Calculated properties

Ga8TaTe7 in C2/m, close pair; r²SCAN+D3(BJ); shortest distance between the two Ta atoms 2.658 Å
monoclinic TaIr8Al27 in Cm, #8, close pair; DFT (r2SCAN); shortest distance between the two Ta atoms 3.943 Å
tetragonal Pd8TaIn7 in I4mm, #107, close pair; DFT (r2SCAN); shortest distance between the two Ta atoms 3.267 Å
TaMo11Ir4 in P1, middle pair; DFT (r2SCAN); shortest distance between the two Ta atoms 3.067 Å
monoclinic Sc7TaPt2Pd4Zn2 in Cm, #8, close pair; DFT (r2SCAN); shortest distance between the two Ta atoms 2.717 Å